Calculated properties

c-elemental silicon, Be_Si, charge -1, spin 1/2, about C3v symmetry; DD-PBE0 on HSE06 geometries (remark: probably depends on the cell's size); combined contribution of all beryllium atoms to the net spin magnetisation: 0.10 electrons; combined contribution of all silicon atoms to the net spin magnetisation: 0.90 electrons